First-principles data

tetragonal InNbTi₂ (P4₂/mmc) by r2SCAN+rVV10 => calculated E_gap 0.00 eV